Within r2SCAN, Sr<sub>2</sub>Y<sub>2</sub>O<sub>5</sub> (#123) (on the lattice of Sr2Sc2O5) is found to have an average nearest-neighbor distance ⟨d<sub>NN</sub>⟩ of 2.209 Å and a ⟨d⟩ from the Y site to its 5 NNs of 2.074 Å.